Calculated properties

rock-salt SSn in Fm$\bar{3}$m by r²SCAN+rVV10 => Θ$_D$ (elastic) 293.1 K; vs measured: SSn (orthorhombic, Pnma): Debye temperature 270 K (80 K)
F$_2$NbTe in P4/mmm by GGA-PBEsol => Θ$_D$ (elastic) 327.0 K
CdMgO$_6$Sn$_2$ in R3 by GGA-PBEsol => Θ$_D$ (elastic) 446.7 K
GeSi11 in Pmm2 by Tersoff (force field) => Θ$_D$ (elastic) 545.4 K
CSi$_9$ in Cm by PET-OMat-S (machine-learned potential) => Θ$_D$ (elastic) 651.9 K
Zn2TiGeO6 in R3 by GGA-PBE => Θ$_D$ (elastic) 587.1 K
4H-Ag by r²SCAN => Θ$_D$ (elastic) 218.3 K; vs measured: Ag (Fm-3m): Debye temperature 214 K (from elastic constants, from experimental elastic constants)
AlGaS$_3$ in R32 by LDA => Θ$_D$ (elastic) 454.1 K
β-HGaO2 in Pmn21 by GGA-PBE => Θ$_D$ (elastic) 659.8 K
As$_2$Ga$_5$P$_2$Sb in Imm2 by SevenNet-l3i5+D3(BJ) (machine-learned potential) => Θ$_D$ (elastic) 286.8 K
ScInGa2O6 in R3, R3 order with 50% unlike pairs by MACE-MPA-0 (machine-learned potential) => Θ$_D$ (elastic) 513.6 K
K$_6$Te$_4$Zn in P6$_3$mc by GGA-PBE => Θ$_D$ (elastic) 153.5 K
AsIn$_3$P$_2$ in I$\bar{4}$m2 by PBE+D4 => Θ$_D$ (elastic) 268.6 K
purple plague (Al$_2$Au), on the lattice of AuGa2 by GGA-PBEsol => Θ$_D$ (elastic) 289.9 K; vs measured: unstrained Al2Au (Fm-3m): Debye temperature 192 K (from 197Au recoil-free fraction, Mössbauer recoil-free fraction)
O$_9$Pb$_2$SnTi$_3$ in P$\bar{3}$m1 by GGA-PBEsol => Θ$_D$ (elastic) 516.6 K
HgS$_2$Se$_2$Zn$_3$ in P3m1 by LDA => Θ$_D$ (elastic) 256.2 K